Calculated properties

binary-encounter-Bethe (BEB) theory on G0W0 levels//ωB97X-D3(BJ) gives gaseous Mo(PMe3) (name: (trimethylphosphine)molybdenum) (remark: not checked against measurements; a ground state's spin is unsure) a total electron-impact ionization cross section at 8 eV of 1.89 Å², a total electron-impact ionization cross section at 10 eV of 3.70 Å², a total electron-impact ionization cross section at 12 eV of 5.41 Å², a total electron-impact ionization cross section at 15 eV of 7.95 Å², a total electron-impact ionization cross section at 20 eV of 12.4 Å² and a total electron-impact ionization cross section at 30 eV of 18.1 Å².